{"compound": "interstitial H near the interface of amorphous Al2O3 on SnO(001)", "system": "4.9 Å into the amorphous Al2O3 from interface 2, bonded to 1 O at charge +1, bonded to 2 Al at charge -1", "method": "HISS", "remark": "one site in one model; shallow levels aren't counted", "stable charge state across the SnO band gap [e]": 1}